DFT results

compound, symmetry, case, functional, remark, result
first intermediate in the aqueous cleavage of the Si-Si bond of Si(OH)3-SiH2CH3 (a cluster model of carbon-doped silicon) by F⁻, -, "3 further explicit waters, etchant at 1 mol/L, associative path; at this point: adduct", B3LYP-D4/C-PCM, -, silicon–silicon separation along the bond to the leaving group 2.352 angstrom; silicon–fluorine distance in the new bond 1.803 angstrom; new bond–leaving group bond angle 86 degrees
clean (111) surface of copper, -, "C atom (bonded to 2 H, N and C; one of 2 alike) of intact adsorbed SiH3(NEt2), surface concentration Γ = 1.14 nm⁻²", r2SCAN ΔSCF on r2SCAN+rVV10 geometries, "its lab check passed, but had no case like this", "E_B(C 1s) (E_F = 0, calibrated to one experimental line) 285.69 eV"
β-Ga2O3, C2/m, "Ni on Ga's site, octahedral Ga site, charge +1, no free-carrier scattering, 1e20 defects/cm³", HSE06 (partly with r2SCAN force constants) + T-matrix and Boltzmann transport, the same calculation in r2SCAN missed its lab check on dopants that give free carriers; the defect's scattering is probably a little low; the change in the bonds probably reaches beyond the atoms calculated, average rate of phonon scattering by defects at 1.5 THz 0.61 ns⁻¹; average rate of phonon scattering by defects at 2 THz 2.5 ns⁻¹; average rate of phonon scattering by defects at 3 THz 10 ns⁻¹; average rate of phonon scattering by defects at 4 THz 37 ns⁻¹; average rate of phonon scattering by defects at 6 THz 59 ns⁻¹
an extra Pd atom in amorphous Cu50Zr50, -, "relaxed from the largest voids, mean over sites", RPBE on r2SCAN geometries, the same calculation in r2SCAN missed its lab check; a learned potential made the glass; other atoms move most in some hops; single hops understate the barrier to diffusion, lowest single-hop migration barrier 0.60 eV
the aqueous cleavage of the Si-N bond of Si(CH3)3-NHSiH3 (a cluster model of SiCN) by H2F3⁻, -, "3 further explicit waters, etchant at 1 mol/L, direct path with no adduct", r2SCAN-D4/SMD//B3LYP-D4, this method missed its lab check; the change with temperature is unreliable; ωB97M-V's Si-N barriers are far below those from measured etch rates, "log10 k (Eyring, per bond, k in s⁻¹, 80 °C, 1 M etchant) 3.4"
monoclinic ZrO2, #14, "point defect Pd_Zr, charge +2, spin 1, about C1 symmetry, nucleus: O with 3 Zr at 2.06 to 2.14 Å, 4.75 Å from the atom with the most spin", PBEsol on HSE06 geometries, "a lower, rearranged state exists; the sign means little, as η is near 1", ¹⁷O quadrupolar coupling constant C_Q -1.01 MHz
solution equilibrium [Ba(C2H7O7P2)(H2O)6]^+ + H2O <=> [Ba(C2H6O7P2)(H2O)7] + H^+ (water as solvent), -, "ligand, in any protonation state: 1-hydroxyethane-1,1-diphosphonate", PBE0-D3(BJ)/SMD//B3LYP-D4 with 12 explicit outer waters, the same calculation in ωB97M-V/SMD missed its lab check; the method's mean absolute error on like measurements is 2.2 log units, acidity constant pK_a at 25 °C -3.4
monoclinic HfO2, P21/c, "Al on Hf's site next to W on Hf's site, charge 0, spin 1/2, about C1 symmetry, nucleus: O with 1 W at 1.96 Å and 2 Hf at 2.13 to 2.17 Å, 1.96 Å from the atom with the most spin", r2SCAN on HSE06 geometries, -, ¹⁷O quadrupolar coupling constant C_Q -3.53 MHz; local spin population from Voronoi analysis 0.045 electrons
transition state of the gas-phase ligand exchange Ir(acac)(CO)2 + TiCl4 → IrCl(CO)2 + Ti(acac)Cl3, -, "singlet path, step 1 of 2; acac: acetylacetonate", ωB97X-D3(BJ), -, r(Ir–O) of the scissile bond 2.09 angstrom; Ir-O Mayer bond order (bond broken by the reaction) 0.44; r(Ti–Cl) of the scissile bond 2.30 angstrom; Ti-Cl Mayer bond order (bond broken by the reaction) 0.85; Ir–Cl separation for the bond created by the reaction 2.58 angstrom; MBO(Ir–Cl) for the bond formed during the reaction 0.28
"dissociation of adsorbed WO2F2 into adsorbed WO2F and F on O-covered, Si-terminated tetragonal WSi2(112) (4.8 O nm⁻²)", -, slab area 1.24 × 10⁻¹⁴ cm² per cell, r2SCAN+rVV10//rev-vdW-DF2, "the same calculation in rev-vdW-DF2 missed its lab check on clean surfaces' barriers; the barrier may be too high, as the path starts above the reactants' lowest state; the saddle has no imaginary mode on a rigid slab; the surface itself rearranges; any barrier to entering the layer is left out", energy of the activated complex relative to the reactant in the gas phase -3.31 eV
diamond cubic Si, #227, "nearest-neighbor Si_i–Al_Si pair, net magnetization 1 μB (q = +2), 0 μB (q = +1)", DD-r2SCAN, it has rearranged away from the named sites, (+2/+1) double donor level above the valence band 0.20 eV; (+2/+1) double donor level below the conduction band 0.94 eV
ZB GaAs, -, "vanadium on the gallium site, ground-state configuration in each charge state", HSE06, -, "variation in defect formation energy with Fermi level at the top of the valence band, charge state -1, isotropic volume change of -1.5% 32 meV; ΔE_f at -2% biaxial strain in the (001) plane, lowest-energy defect orientation, q = -1, E_F = E_VBM -71 meV; ΔE_form (-1% strain, uniaxial stress ∥ [110], q = -1, E_F at VBM, most stable orientation) -62 meV; ΔE_form (+1% strain, uniaxial stress ∥ [110], q = -1, E_F at VBM, most stable orientation) -78 meV"
zircon (ZrSiO4), -, "point defect V_Si, charge 0, spin 1, about C1 symmetry, nucleus: O with 1 O at 1.20 Å and 2 Zr at 2.46 to 2.68 Å, 1.2 Å from the atom with the most spin", r2SCAN on HSE06 geometries, "a lower, rearranged state exists; the state is in doubt; in a test radical the isotropic part was over 25% off the all-electron value", a_iso(¹⁷O) -46.6 MHz; A_dip(¹⁷O) (A∥ = A_iso + 2A_dip) 36.8 MHz
otherwise clean InN(10-10), -, "reaction H* + H* → H2(g) (recombinative desorption) at two top atoms that face each other across a trough (In-H and N-H), 1.61 nm² cell", r2SCAN+rVV10, -, transition-state interatomic distance of the H–H bond made in the reaction 0.83 angstrom; transition-state interatomic distance of the In–H bond broken in the reaction 2.22 angstrom; transition-state interatomic distance of the N–H bond broken in the reaction 1.73 angstrom; lower bound on the imaginary vibrational wavenumber of the transition state 286 1/cm
the reaction Rh(hfac)* → Rh(CF3C(O)CC(CF3)O)* + H* on Rh(100), -, hfac: hexafluoroacetylacetonate, harmonic transition-state theory on r2SCAN+rVV10//rev-vdW-DF2, "the same calculation in rev-vdW-DF2 missed its lab check on barriers; a bond is so stretched that an adsorbate may be little more than its pieces; the barrier may be far too high, as the path may not begin at the reactant's lowest pose", log10 k_f(200 °C) in s⁻¹ 5.4; log10 k_f(300 °C) in s⁻¹ 6.8; log10 k_f(400 °C) in s⁻¹ 7.7
"shorted FeCAP made of (001)-oriented Pca21 Hf0.5Zr0.5O2 and (111)-oriented, titanium-terminated TiN electrodes", -, "8 cation planes thick, ordered alloy, rock-salt TiN strained to fit the film, abrupt single-domain model, polarization counted from cubic fluorite, polarized from bottom to top, with one O vacancy between cation planes 2 and 3 from the bottom, on a site that is threefold in the bulk, one per 79 Å², neutral cell", spin-polarized r2SCAN+rVV10 on geometries relaxed without spin, not checked against measurements; the film became distorted at an interface, "ΔE_vac (ref. O2, 0 K, uncorrected) 6.81 eV"
"indium gallium oxide (amorphous, 2 In per 1 Ga)", -, "O atom (of a hydroxyl; neighbours In at 2.09 Å (which has 5 O), In at 2.14 Å (6 O), In at 2.55 Å (6 O); H at 0.992 Å; 0.99 Å from the defect) at interstitial H (charge +1; as a hydroxyl; nearest metals In at 2.5 Å, In at 2.5 Å, In at 2.8 Å, In at 3.0 Å and In at 3.1 Å)", r²SCAN, "not checked against measurements; a learned potential made the glass; without the cell's charged background, about 0.2 eV higher per unit of positive charge; with the core hole its sign may differ", "initial-state O 1s core-level binding energy shift relative to the O average in the defect-free film 0.90 eV; O 1s BE shift (initial state only, same atom, defective minus pristine) 1.54 eV"
Nb2N, #162, "bismuth diffusion by exchange with a vacancy, substitutional on the Nb site, paired with V_Nb", PBEsol on r2SCAN geometries, not checked against measurements; the host rearranges differently round the pair and the lone vacancy, impurity–vacancy binding energy (positive if attractive) 1.67 eV
wurtzite GaN, -, "nearest-neighbor Ge_Ga–F_N pair, net magnetization 1 μB (q = +2), 0 μB (q = +1)", DD-r2SCAN, one charge is never the lowest (negative U); the pair isn't bound at some charges, total mass-weighted distortion ΔQ (+2/+1) 2.69 amu^½ Å; largest single-atom relaxation between charge states +2 and +1 0.33 angstrom
gaseous CoCl2(AsH3), -, name: (arsine)dichlorocobalt, ωB97M-V//ωB97X-D3(BJ), not checked against measurements; an electronic state is unsure, "VDE (fragmented anion, loosely held together) 2.74 eV"
ligand redistribution WO2Cl2(g) + AlH(CH3)2(g) → WH(O)2Cl(g) + Al(CH3)2Cl(g), -, -, PW6B95-D3(BJ)//ωB97X-D3(BJ), not checked against measurements, "ΔH_TS (298 K, singlet, step 2 of 2, vs. separated reactants) -80.8 kJ/mol"
Hf_W in a-W50Si20N30, -, mean value over the sites sampled, r²SCAN, not checked against measurements; a learned potential made the glass; some hops differ from the host atom's; only 2 sites gave a value; sites were chosen for an easy hop of the host's atom, attractive interaction energy with a neighbouring W vacancy (negative if repulsive) 0.23 eV; vacancy-hop activation energy relative to W self-diffusion (migration barrier difference minus binding energy) -0.76 eV
4H-SiC (0001) bearing a single OH on each uppermost Si atom, -, "ordered monolayer of the silanetriol C6H7F9O3Si (O-H* + R-Si(OH)3 → O-Si(OH)2R* + H2O, R = 1H,1H,2H,2H-perfluorohexyl)", optB88-vdW on rev-vdW-DF2 geometries, this kind of calculation missed its lab check; on the hexagonally stacked one of this polytype's two terraces; the silanes aren't cross-linked, "coverage Γ of lowest E per molecule (tested at 2.44, 3.05 and 3.49) 3.05 molecules/nm²"
a-In–Ga–Zn–O with cation ratio In:Ga:Zn = 5:1:6, -, "O atom (bonded to 2 In and 2 Zn; 3.13 Å from the defect) at interstitial H (charge +1; as a hydroxyl; nearest metals In at 2.6 Å, In at 2.7 Å, In at 2.7 Å, Zn at 2.9 Å and Ga at 2.9 Å)", HSE06 on r2SCAN geometries, "such values missed their lab check; a learned potential made the glass; includes a lasting rearrangement of the glass; the sign means little, as η is near 1", ¹⁷O C_Q -2.63 MHz
a-In–Ga–Zn–O with cation ratio In:Ga:Zn = 1:3:6, -, "O atom (bonded to 2 Ga and 1 Zn; 3.45 Å from the defect) at an O vacancy (charge 0; the missing O was bonded to 4 Zn; nearest metals Zn at 1.6 Å, Zn at 1.8 Å, Zn at 1.8 Å, Zn at 2.9 Å and Zn at 3.1 Å)", LAK on r2SCAN geometries, such values missed their lab check; a learned potential made the glass, ¹⁷O C_Q 5.08 MHz
w-AlN, -, "nearest-neighbor V_Al–Zr_Al pair, q = +1, S = 3/2, approximate Cs symmetry", DD-PBE0 on HSE06 geometries, the ground state is unsure, total aluminum spin population 0.03 electrons; total nitrogen spin population 2.98 electrons; total zirconium spin population -0.01 electrons
reaction 5 MoH2Cp2(g) + 3 SiH3CH3(g) → Mo5Si3(s) + 53/5 CpH(g) + 36/5 H2(g), -, -, r2SCAN+rVV10//rev-vdW-DF2, "this method missed its lab check, putting depositions too far uphill", "ZPE-uncorrected reaction energy (electronic energies only) 1.20 eV; free energy change of the reaction at 200 °C, 1 bar of each gas -5.63 eV; free energy change of the reaction at 300 °C, 1 bar of each gas -7.00 eV; free energy change of the reaction at 400 °C, 1 bar of each gas -8.35 eV"
O_N substitutional defect near the Al2SiO5/GaN(0001) interface, -, "interface 1 (Al2SiO5 on Ga-polar GaN(0001)), 4.1 Å into the GaN", TASK, one site in one model; shallow levels aren't counted, charge state stable throughout the band gap of GaN 1 e
Si0.5Ge0.5(100)-2×1 capped with one H per dimer atom, -, "etch step F2(g) → 2 F (together on its neighbour Si), with the surface's Ge-Si and Si-H parted, and Ge-H formed (the first reaction of F2 near the Ge-Si dimer bond of (*Si)2(*SiH)GeH), 1.22 nm² cell, Ge site starting with one 1.54 Å bond to H and 2.40, 2.41 and 2.44 Å bonds to Si", r2SCAN+rVV10, this method missed its lab check on barriers; another bond may react more easily; no saddle was found; one random arrangement of the alloy, ΔE‡ relative to the initial state 0.00 eV
gaseous SiMe3(hfac), -, name: (hexafluoroacetylacetonato)trimethylsilane, ωB97M-V//ωB97X-D3(BJ), -, carbon 2p content of the orbital containing the added electron in the relaxed negative ion 64 %; oxygen 2p content of the orbital containing the added electron in the relaxed negative ion 26 %; fluorine 2p content of the orbital containing the added electron in the relaxed negative ion 4 %; contribution from outside the free atoms' occupied shells to the extra electron's orbital in the optimised anion 4 %; r.m.s. radius of the attached electron's orbital in the geometry-optimised anion 2.0 angstrom
HfS2, #164, "1T, tension along [2-1-10], other stresses relaxed", r2SCAN+rVV10, past the first instability in r2SCAN+rVV10, shortest Hf–S bond length at peak stress among bonds present in the unstrained crystal 2.46 angstrom; largest separation of initially neighbouring hafnium and sulfur atoms at the highest stress reached 2.75 angstrom
amorphous In-Ga-Zn oxide (In:Ga:Zn = 1:1:2), -, "O atom (neighbours Ga at 1.83 Å (which has 4 O), Zn at 1.98 Å (4 O), In at 2.11 Å (5 O)), defect-free, quenched sample 8, 1 eV broadening, energy scale calibrated to ZnO's measured peak", LAK with a full core hole on r2SCAN geometries, such values missed their lab check; a learned potential made the glass, "O K-edge absorption threshold (taken at a cross-section of 0.25 Mb) 531.72 eV; O K-edge XAS intensity-weighted average energy (IWAE, 528–548 eV) 538.63 eV; energy position of peak 1 of 3 in the O K-edge X-ray absorption near-edge structure 533.9 eV; O K-edge XAS peak position (peak 2 of 3) 536.9 eV; energy of the 3rd of 3 absorption maxima at the oxygen K edge 546.3 eV"